Compound; Functional; E − E_start [eV]
Si: silicon with 1 B and 1 Si added, structure 2ba24a; PBEsol; -0.11